compound & symmetry & functional & remark & result \\
\hline
kesterite Cu₂ZnGeSe₄ & - & r2SCAN & - & directional harmonic mean hole mass ⟨1/m_h*⟩⁻¹ 0.154 m_0; highest Gamma-point phonon wavenumber of the calculated cell 255.8 cm⁻¹ \\
BaPbTe₂ & R3̄m, No. 166 & PBEsol & - & directional harmonic mean hole mass ⟨1/m_h*⟩⁻¹ 0.346 m_0; G_Hill 19.62 GPa; Hill-averaged Young's modulus 50.14 GPa; C11 61.77 GPa; C12 18.34 GPa \\
GaAlBAs3 & P3m1 & PBEsol & doubtful: the gap is so narrow that the bands may be inverted & directional harmonic mean hole mass ⟨1/m_h*⟩⁻¹ 0.140 m_0 \\
BaAl₂SnO₆ & R3̄, No. 148 & PBEsol & - & directional harmonic mean hole mass ⟨1/m_h*⟩⁻¹ 1.723 m_0; G_Hill 53.91 GPa; Hill-averaged Young's modulus 139.1 GPa; C11 261.6 GPa; C12 77.94 GPa; C13 37.92 GPa \\
ordered Cd₀.₂Zn₀.₈Se₀.₈Te₀.₂ & Cm, No. 8 & LDA & - & directional harmonic mean hole mass ⟨1/m_h*⟩⁻¹ 0.186 m_0 \\
Mg₃PCl₃ & Pm3̄m, No. 221 & BEEF-vdW & doubtful & directional harmonic mean hole mass ⟨1/m_h*⟩⁻¹ 0.751 m_0 \\
Mn2VO4 & C2/m & r2SCAN & not the ground state & directional harmonic mean hole mass ⟨1/m_h*⟩⁻¹ 1.229 m_0; G_Hill 36.80 GPa; Hill-averaged Young's modulus 102.3 GPa; maximum atom-resolved spin moment 4.034 μ_B; Voigt-Reuss-Hill Poisson ratio ν_VRH 0.390; aggregate compressional wave velocity V_P 6.784 km/s \\
ordered Ga₀.₈Al₀.₂P₀.₄As₀.₆ & R3m, No. 160 & AK13 & - & directional harmonic mean hole mass ⟨1/m_h*⟩⁻¹ 0.241 m_0 \\
Ba₂ScBiO₆ & Fm3̄m, No. 225 & rMS-RPBEl & doubtful & directional harmonic mean hole mass ⟨1/m_h*⟩⁻¹ 1.214 m_0 \\
Ag₂GaBSSe₃ & P1, No. 1 & r2SCAN & - & directional harmonic mean hole mass ⟨1/m_h*⟩⁻¹ 0.758 m_0; highest Gamma-point phonon wavenumber of the calculated cell 595.8 cm⁻¹; formation energy referenced to the C2 phases of Ag₂B₂SSe₃ and Ag₂Ga₂SSe₃ 0.117 meV per atom \\
Sr₂AuBiO₆ & C2/m, No. 12 & PBEsol & - & directional harmonic mean hole mass ⟨1/m_h*⟩⁻¹ 2.947 m_0; G_Hill 31.58 GPa; Hill-averaged Young's modulus 85.78 GPa; Voigt-Reuss-Hill Poisson ratio ν_VRH 0.358; aggregate compressional wave velocity V_P 4.367 km/s \\
PbSc₂GeO₆ & R3, No. 146 & r2SCAN & - & directional harmonic mean hole mass ⟨1/m_h*⟩⁻¹ 2.590 m_0 \\
Ga₆P₃As₂Sb & Pmm2, No. 25 & EV93 & - & directional harmonic mean hole mass ⟨1/m_h*⟩⁻¹ 0.197 m_0 \\
YCuOTe & P4/nmm, No. 129 & TASK & doubtful & directional harmonic mean hole mass ⟨1/m_h*⟩⁻¹ 0.531 m_0 \\
ordered SnSi₀.₅Ge₀.₅Se₃ & P2₁, No. 4 & r²SCAN+rVV10 & - & directional harmonic mean hole mass ⟨1/m_h*⟩⁻¹ 0.787 m_0; highest Gamma-point phonon wavenumber of the calculated cell 442.9 cm⁻¹; formation energy referenced to the P21/c phases of SnGeSe₃ and SnSiSe₃ 0.582 meV per atom \\
InGaAl3As5 & Imm2 & PBEsol & - & directional harmonic mean hole mass ⟨1/m_h*⟩⁻¹ 0.170 m_0; G_Hill 36.82 GPa; Hill-averaged Young's modulus 93.58 GPa; Voigt-Reuss-Hill Poisson ratio ν_VRH 0.271; calculated Vickers hardness (empirical relation) 5.560 GPa \\
YInAl₂N₄ & I4̄, No. 82 & MS1 & doubtful & directional harmonic mean hole mass ⟨1/m_h*⟩⁻¹ 1.392 m_0 \\
ordered BeSn₀.₅Si₀.₅P₂ & I4̄, No. 82 & optB86b-vdW & - & directional harmonic mean hole mass ⟨1/m_h*⟩⁻¹ 0.266 m_0 \\
RbKCaH₄ & I4mm, No. 107 & HSE06 & doubtful & directional harmonic mean hole mass ⟨1/m_h*⟩⁻¹ 2.084 m_0 \\
YAlCl₆ & C2, No. 5 & TASK & doubtful & directional harmonic mean hole mass ⟨1/m_h*⟩⁻¹ 4.096 m_0 \\
ScAgSe₂ & P2/m, No. 10 & r2SCAN & - & directional harmonic mean hole mass ⟨1/m_h*⟩⁻¹ 0.316 m_0 \\
ordered BeZnTe₁.₅S₀.₅ & Cm, No. 8 & HLE17 & doubtful & directional harmonic mean hole mass ⟨1/m_h*⟩⁻¹ 0.403 m_0 \\
BaTiP₂S₈ & P3̄, No. 147 & WC & - & directional harmonic mean hole mass ⟨1/m_h*⟩⁻¹ 0.976 m_0 \\
ordered GaP₀.₂As₀.₈ & R3m, No. 160 & PBEsol & - & directional harmonic mean hole mass ⟨1/m_h*⟩⁻¹ 0.098 m_0; G_Hill 45.04 GPa; Hill-averaged Young's modulus 111.8 GPa; C11 139.8 GPa; C12 42.37 GPa \\
GaAl₂BN₄ & P3m1, No. 156 & r2SCAN & - & directional harmonic mean hole mass ⟨1/m_h*⟩⁻¹ 0.744 m_0 \\
Cd₄Zn₂Se₃STe₂ & C2, No. 5 & r2SCAN & - & directional harmonic mean hole mass ⟨1/m_h*⟩⁻¹ 0.255 m_0; highest Gamma-point phonon wavenumber of the calculated cell 261.4 cm⁻¹; formation energy referenced to the I4̄m2 phases of Cd₂ZnS₂Te and Cd₂ZnSe₂Te 1.469 meV per atom \\
ordered BeSiAs₁.₅P₀.₅ & C2, No. 5 & LDA & - & directional harmonic mean hole mass ⟨1/m_h*⟩⁻¹ 0.259 m_0; formation energy referenced to the I4̄2d phases of BeSiP₂ and BeSiAs₂ 3.494 meV per atom \\
CsCl3 & R-3m & HISS & doubtful & directional harmonic mean hole mass ⟨1/m_h*⟩⁻¹ 2.290 m_0 \\
BaAl₂Se₄ & Ama2, No. 40 & r2SCAN & - & directional harmonic mean hole mass ⟨1/m_h*⟩⁻¹ 0.655 m_0 \\
Ba2SrSiO5 & I4/mcm & PBEsol & doubtful & directional harmonic mean hole mass ⟨1/m_h*⟩⁻¹ 1.109 m_0 \\
GdGa₃O₆ & R3, No. 146 & HSE06 & - & directional harmonic mean hole mass ⟨1/m_h*⟩⁻¹ 2.729 m_0; G_Hill 73.64 GPa; Hill-averaged Young's modulus 194.9 GPa; highest Gamma-point phonon wavenumber of the calculated cell 699.2 cm⁻¹; maximum atom-resolved spin moment 6.911 μ_B; formation energy referenced to the R3̄c phases of Ga₂O₃ and Gd₂O₃ 52.72 meV per atom \\
AuSbSe2 & R-3m & LDA & - & directional harmonic mean hole mass ⟨1/m_h*⟩⁻¹ 0.516 m_0 \\